Task: estimate the PBE result for S substituting for P in MoP (P3m1) (under -0.8% of biaxial strain in the (0001) plane, 1 in 18).
Answer: energy of substitution 0.64 eV